DFT results

When B_C in tetragonal Cs2MnFeC6N6 in #139 (1 in 12) is calculated with PBEsol, the lattice parameter along the a axis is 7.037 Å, the unit-cell parameter c is 9.902 Å, the ⟨d_NN⟩ at the dopant site is 1.288 Å and the relative change in volume per atom is 0.541 %. We ran r2SCAN on La substituting for Sc (14-fold site) in Sc3CAs in Cmcm (5.56% La) and found that its lattice parameter along the a axis is 3.569 Å, its b-axis length is 11.26 Å, its unit-cell parameter c is 8.853 Å, its mean dopant–neighbour distance over the 2 closest atoms is 2.467 Å and its relative change in volume per atom is 2.681 %. When Ba2Au6ZnGa in R-3m is calculated with r2SCAN, the lattice parameter along the a axis is 6.895 Å and the unit-cell parameter c is 17.77 Å. When tetragonal Y2CuZnAs2O2 in #115 is calculated with r2SCAN, the lattice parameter along the a axis is 3.864 Å and the unit-cell parameter c is 8.998 Å. When H3OBr in R3m is calculated with HSE06+D3, the lattice parameter along the a axis is 5.045 Å, the unit-cell parameter c is 9.297 Å, the density is 2.405 g cm⁻³, the mean nearest-neighbour distance is 1.224 Å and the average layer spacing d_avg is 3.099 Å. In the lab, it shows a = 5.058 Å (single crystal, 91 K, hexagonal axes, X-ray diffraction) and a density of 2.497 g/cm³ (single crystal, 91 K, X-ray density, X-ray diffraction). We ran r2SCAN on tetragonal Ag2Cu in #129 and found that its lattice parameter along the a axis is 2.872 Å and its unit-cell parameter c is 11.16 Å. We ran r2SCAN on Mo_Cr (site 5 of 5) in tetragonal Ta3Cr5N4 in #99 (10% Mo) (remark: doubtful) and found that its lattice parameter along the a axis is 3.007 Å, its unit-cell parameter c is 14.73 Å, its ⟨d_NN⟩ at the dopant site is 2.188 Å and its relative change in volume per atom is 1.308 %. We ran r2SCAN on cubic Fe3Sn7 in #229 and found that its lattice parameter along the a axis is 9.171 Å. We ran r2SCAN on orthorhombic SnGe11 in #25 and found that its lattice parameter along the a axis is 4.064 Å, its b-axis length is 12.21 Å and its unit-cell parameter c is 5.751 Å. When monoclinic Mg3Zn3S2Te4 in #8 is calculated with HSE06, the lattice parameter along the a axis is 18.54 Å, the b-axis length is 4.276 Å and the unit-cell parameter c is 8.609 Å. When O substituting for N in Fe3PtN in R-3m (1 in 7) is calculated with r2SCAN, the lattice parameter along the a axis is 5.446 Å, the unit-cell parameter c is 6.669 Å, the mean dopant–neighbour distance over the 6 closest atoms is 1.979 Å and the relative change in volume per atom is 0.290 %. When Fe_Sc in orthorhombic perovskite yttrium scandate (12.5% Fe) is calculated with HSE06, the lattice parameter along the a axis is 5.680 Å, the b-axis length is 7.883 Å, the unit-cell parameter c is 5.395 Å, the mean dopant–neighbour distance over the 6 closest atoms is 2.045 Å and the relative change in volume per atom is -0.973 %.